DFT (r2SCAN) predicts that ZnBe2F6 (space group C222, orthorhombic) has a lattice constant a of 5.000 Å, a lattice constant b of 9.362 Å, a lattice constant c of 5.712 Å, a density of 2.452 g/cm³ and a mean distance to the nearest neighbour of 1.584 Å.
DFT-PBE predicts that Zr2Hf2C3N (space group R-3m, rhombohedral) has a lattice constant a of 3.293 Å, a lattice constant c of 32.18 Å, a density of 9.714 g/cm³, a mean distance to the nearest neighbour of 2.308 Å, a shortest distance from Hf to its first shell of neighbours of 2.313 Å and a longest distance from Hf to its first shell of neighbours of 2.350 Å.
Experimentally, MgGeN2 (Pna21) has a density of 4.41 g/cm³ (X-ray density, X-ray powder diffraction). DFT-PBE gives MgGeN2 (space group P3m1, trigonal) a lattice constant a of 3.244 Å, a lattice constant c of 5.409 Å, a density of 4.209 g/cm³ and a mean distance to the nearest neighbour of 1.893 Å.
DFT-PBE gives CuNi (space group C2/m, monoclinic) a lattice constant a of 8.345 Å, a lattice constant b of 2.520 Å, a lattice constant c of 4.388 Å, a density of 8.932 g/cm³, a mean distance to the nearest neighbour of 2.480 Å and a β of the conventional cell of 99.96 °.
In experiments on In (face-centred tetragonal, I4/mmm), the density is 7.31 g/cm³ (293 K). DFT-PBEsol gives In (space group Im-3m) a lattice constant a of 3.721 Å, a density of 7.401 g/cm³ and a mean distance to the nearest neighbour of 3.222 Å.
DFT (r2SCAN) gives ordered W0.875Mo0.125 (space group C2/m, monoclinic) (-1.2% equibiaxial strain in (001)) a lattice constant a of 5.416 Å, a lattice constant b of 8.849 Å, a lattice constant c of 5.532 Å, a density of 18.34 g/cm³, a mean distance to the nearest neighbour of 2.708 Å and a shortest distance from W to its first shell of neighbours of 2.708 Å.
As measured, unstrained GdCl3 (Y(OH)3 type, P63/m) has a = 7.363, c = 4.105 Å (298 K). As measured, unstrained GdCl3 (hexagonal, P63/m) has a density of 4.52 g/cm³ (273 K). DFT-PBEsol predicts that GdCl3 (space group P63/m, hexagonal) (under uniaxial strain of -1% in the [0001] direction) has a lattice constant a of 7.357 Å, a lattice constant c of 4.004 Å, a density of 4.664 g/cm³, a mean distance to the nearest neighbour of 2.780 Å, a shortest distance from Gd to its first shell of neighbours of 2.780 Å and a longest distance from Gd to its first shell of neighbours of 2.916 Å.
DFT-PBE predicts that Bi4MoFeCa2 (space group P-4m2, tetragonal) (at 6 GPa) has a lattice constant a of 4.324 Å, a lattice constant c of 10.26 Å, a density of 9.239 g/cm³ and a mean distance to the nearest neighbour of 2.948 Å.
DFT (LDA) predicts that BaFe2S4 (space group I4/m) (-1.5% uniaxial strain along [001]) has a lattice constant a of 7.293 Å, a lattice constant c of 4.879 Å, a density of 4.827 g/cm³, a mean distance to the nearest neighbour of 2.243 Å, a shortest distance from Fe to its first shell of neighbours of 2.085 Å and a longest distance from Fe to its first shell of neighbours of 2.085 Å.
DFT-PBEsol gives LiKO8Br2 (space group R-3m, rhombohedral) (at 5 GPa) a lattice constant a of 5.312 Å, a lattice constant c of 18.50 Å, a density of 3.679 g/cm³, a mean distance to the nearest neighbour of 1.763 Å and a mean distance from the Br site to its 4 nearest neighbours of 1.634 Å.
When unstrained Cr2O3 (R-3c) is measured, the density is 5.21 g/cm³ (specific gravity). When unstrained Cr2O3 (hexagonal, R-3c) is measured, a = 4.954, c = 13.584 Å. DFT-PBEsol gives eskolaite (Cr2O3) (+0.5% equibiaxial strain in (11-20)) a lattice constant a of 4.859 Å, a lattice constant c of 13.81 Å, a density of 5.393 g/cm³, a mean distance to the nearest neighbour of 1.941 Å, a shortest distance from O to its first shell of neighbours of 1.941 Å and a longest distance from O to its first shell of neighbours of 2.004 Å.
DFT-PBE gives InScO3 (space group C2/m) (+1% biaxial strain in the (010) plane) a lattice constant a of 12.22 Å, a lattice constant b of 3.232 Å, a lattice constant c of 6.971 Å, a density of 5.213 g/cm³, a mean distance to the nearest neighbour of 2.080 Å and a shortest distance from Sc to its first shell of neighbours of 2.020 Å.